DFT (r2SCAN) predicts that LiYSe2 [R-3m, no. 166] has a mean Bader charge (Li) of 0.91 e, a mean Bader charge (Y) of 1.96 e and a mean Bader charge (Se) of -1.44 e.
r2SCAN+rVV10 gives ZnIn2Se3S [P1, no. 1] a mean Bader charge (Zn) of 0.84 e, a mean Bader charge (In) of 1.17 e, a mean Bader charge (Se) of -0.76 e and a mean Bader charge (S) of -0.91 e.
DFT (r2SCAN) predicts that ordered LaRhGe0.5Si0.5 [P4mm, no. 99] has a mean Bader charge (La) of 1.27 e, a mean Bader charge (Rh) of -0.83 e, a mean Bader charge (Ge) of -0.62 e and a mean Bader charge (Si) of -0.26 e.
DFT (r2SCAN) predicts that MgPdPtAl [F-43m, no. 216] has a mean Bader charge (Mg) of 1.63 e, a mean Bader charge (Pd) of -1.23 e, a mean Bader charge (Pt) of -2.27 e and a mean Bader charge (Al) of 1.87 e.
DFT (r2SCAN) predicts that Sr6Ga3O [Cmc21, no. 36] has a mean Bader charge (Sr) of 1.25 e, a mean Bader charge (Ga) of -1.98 e and a mean Bader charge (O) of -1.57 e.
DFT (r2SCAN) gives Sr4Pt2Au [R-3m, no. 166] a mean Bader charge (Sr) of 1.29 e, a mean Bader charge (Pt) of -1.98 e and a mean Bader charge (Au) of -1.21 e.
r2SCAN+rVV10 gives Tl6BrCl5 [C2/m, no. 12] a mean Bader charge (Tl) of 0.72 e, a mean Bader charge (Br) of -0.66 e and a mean Bader charge (Cl) of -0.73 e.
r2SCAN+U gives La2CuPtO6 [P21/c] a mean Bader charge (La) of 2.17 e, a mean Bader charge (Cu) of 1.24 e, a mean Bader charge (Pt) of 1.51 e and a mean Bader charge (O) of -1.18 e.
r2SCAN+U predicts that Li7Mn5O12 [P-1, no. 2] has a mean Bader charge (Li) of 0.90 e, a mean Bader charge (Mn) of 1.85 e and a mean Bader charge (O) of -1.30 e.
DFT (r2SCAN) gives ZrAu5Zn4 [P4/mmm, no. 123] a mean Bader charge (Zr) of 1.54 e, a mean Bader charge (Au) of -0.79 e and a mean Bader charge (Zn) of 0.60 e.
DFT (r2SCAN) predicts that Sc2Ni3PtSi4 [P-4m2, no. 115] has a mean Bader charge (Sc) of 1.63 e, a mean Bader charge (Ni) of -0.93 e, a mean Bader charge (Pt) of -1.88 e and a mean Bader charge (Si) of 0.35 e.
DFT (r2SCAN) gives In3HfF7 [Cm] a mean Bader charge (In) of 0.91 e, a mean Bader charge (Hf) of 2.89 e and a mean Bader charge (F) of -0.80 e.
DFT (r2SCAN) predicts that Sc3Co2 [P-3m1, no. 164] has a mean Bader charge (Sc) of 1.31 e and a mean Bader charge (Co) of -1.97 e.
DFT (r2SCAN) predicts that RhTa3S6 [P6322, no. 182] has a mean Bader charge (Rh) of 0.50 e, a mean Bader charge (Ta) of 1.69 e and a mean Bader charge (S) of -0.93 e.
DFT (r2SCAN) predicts that NiCr11S16 [P-1, no. 2] has a mean Bader charge (Ni) of 0.79 e, a mean Bader charge (Cr) of 1.35 e and a mean Bader charge (S) of -0.98 e.
DFT (r2SCAN) predicts that LiLa2Rh4As3 [P-4m2] has a mean Bader charge (Li) of 0.84 e, a mean Bader charge (La) of 1.57 e, a mean Bader charge (Rh) of -0.65 e and a mean Bader charge (As) of -0.46 e.
DFT (r2SCAN) predicts that LaY12In3 [P4/mmm, no. 123] has a mean Bader charge (La) of -0.35 e, a mean Bader charge (Y) of 0.62 e and a mean Bader charge (In) of -2.29 e.
DFT (r2SCAN) gives RhPdSn [P63/mmc] a mean Bader charge (Rh) of -0.55 e, a mean Bader charge (Pd) of -0.26 e and a mean Bader charge (Sn) of 0.80 e.
DFT (r2SCAN) predicts that Sc8Ni3 [C2/m, no. 12] has a mean Bader charge (Sc) of 1.19 e and a mean Bader charge (Ni) of -3.18 e.
r2SCAN+rVV10 gives RbTlAu2Se2 [Amm2] a mean Bader charge (Rb) of 0.80 e, a mean Bader charge (Tl) of 0.56 e, a mean Bader charge (Au) of -0.13 e and a mean Bader charge (Se) of -0.56 e.
DFT (r2SCAN) predicts that Na6O(PO4)Br [F-43m] has a mean Bader charge (Na) of 0.86 e, a mean Bader charge (P) of 3.84 e, a mean Bader charge (O) of -1.63 e and a mean Bader charge (Br) of -0.90 e.
r2SCAN+rVV10 gives C18H12BrN5O [P-1] a mean Bader charge (C) of 0.19 e, a mean Bader charge (H) of 0.08 e, a mean Bader charge (O) of -1.19 e, a mean Bader charge (N) of -0.62 e and a mean Bader charge (Br) of -0.08 e.
DFT (r2SCAN) gives TlPdPuS3 [Cmcm, no. 63] a mean Bader charge (Tl) of 0.63 e, a mean Bader charge (Pd) of 0.16 e, a mean Bader charge (Pu) of 1.88 e and a mean Bader charge (S) of -0.89 e.
r2SCAN+rVV10 gives cubic BaCl2 a mean Bader charge (Ba) of 1.63 e and a mean Bader charge (Cl) of -0.81 e.